antipolar orthorhombic (Pbca) ZrO2 doped with 3.12 cat.% Ba, charge-compensated by oxygen vacancies on 1.56% of the O sites, εxx = εyy = +3% referred to the polar phase's (001) plane, this phase's own lowest-energy orientation, one SQS realization, Zr31BaO63 / DFT-LDA (remark: not checked against measurements) / shortest edge of the pseudocubic cell 4.871 Å / middle edge of the pseudocubic cell 5.168 Å / longest edge of the pseudocubic cell 5.389 Å
monoclinic (P21/c) ZrO2 with Gd on 6.25% of the cation sites and compensating vacancies on 1.56% of the O sites, clamped to the polar phase's (001) plane at +1% biaxial strain, in its own lowest orientation, one quasi-random Zr30Gd2O63 cell / DFT (PBEsol) (remark: not checked against measurements) / shortest edge of the pseudocubic cell 5.128 Å / middle edge of the pseudocubic cell 5.282 Å / longest edge of the pseudocubic cell 5.315 Å
Y-doped monoclinic ZrO2 (P21/c) with 6.25% of cation sites doped, charge-compensating O vacancies on 1.56% of O sites and uncompensated O vacancies on a further 3.12%, fully relaxed Zr30Y2O61 supercell, one special quasi-random structure / HSE06 hybrid DFT (remark: not checked against measurements) / shortest edge of the pseudocubic cell 5.180 Å / middle edge of the pseudocubic cell 5.194 Å / longest edge of the pseudocubic cell 5.336 Å
Cr-doped tetragonal (P42/nmc) ZrO2 with Cr on 6.25% of cation sites and compensating vacancies on 1.56% of O sites, fully relaxed Zr30Cr2O63 supercell, one special quasi-random structure / r2SCAN+rVV10 (remark: not checked against measurements) / shortest edge of the pseudocubic cell 5.078 Å / middle edge of the pseudocubic cell 5.080 Å / longest edge of the pseudocubic cell 5.195 Å
antipolar orthorhombic (Pbca) HfO2, clamped to the polar phase's (011) plane at +1% biaxial strain, in its own lowest orientation / DFT-LDA (remark: not checked against measurements) / shortest edge of the pseudocubic cell 4.951 Å / middle edge of the pseudocubic cell 5.011 Å / longest edge of the pseudocubic cell 5.234 Å
monoclinic (P21/c) HfO2 with In on 12.5% of the cation sites and Nb on 12.5% of the cation sites, stress-free, one quasi-random Hf24In4Nb4O64 cell / DFT (PBEsol) (remark: not checked against measurements) / shortest edge of the pseudocubic cell 5.093 Å / middle edge of the pseudocubic cell 5.173 Å / longest edge of the pseudocubic cell 5.271 Å
antipolar orthorhombic (Pbca) HfO2 with Ce on 18.8% of the cation sites, stress-free, one quasi-random Hf26Ce6O64 cell / r2SCAN+rVV10 / shortest edge of the pseudocubic cell 5.091 Å / middle edge of the pseudocubic cell 5.130 Å / longest edge of the pseudocubic cell 5.276 Å
antipolar orthorhombic (Pbca) Hf0.5Zr0.5O2 with Ge on 6.25% of the cation sites, clamped to the polar phase's (001) plane at 0% biaxial strain, in its own lowest orientation, one quasi-random Hf15Zr15Ge2O64 cell / r2SCAN meta-GGA (remark: not checked against measurements) / shortest edge of the pseudocubic cell 4.998 Å / middle edge of the pseudocubic cell 5.028 Å / longest edge of the pseudocubic cell 5.302 Å